Computed values

- amorphous InGaZnO4 (a-InGaZnO4), O atom (bonded to 2 Ga and 2 Zn; 3.77 Å from the defect) at an O vacancy (charge 0; the missing O was bonded to 1 In, 1 Ga and 1 Zn; nearest metals Ga at 1.8 Å, In at 2.1 Å, Zn at 2.4 Å, Ga at 2.8 Å and Ga at 3.2 Å): HSE06 on r2SCAN geometries (remark: such values missed their lab check; a learned potential made the glass; it may ionize in a larger cell) ¹⁷O quadrupolar coupling constant C_Q -3.18 MHz